Within HSE06 on r²SCAN geometries, an O atom (bonded to 4 Zn; 3.07 Å from the defect) at interstitial H (charge -1; as H on metal; nearest metals Zn at 1.6 Å, Zn at 2.0 Å, In at 2.7 Å, Ga at 2.8 Å and Zn at 3.1 Å) in a-InGaZnO4 (cooling rate 270 K/ps) (remark: such values missed their lab check; a learned potential made the glass; usually not the lowest form at this charge; includes a lasting rearrangement of the glass) is found to have a NQCC C_Q for ¹⁷O of -2.75 MHz.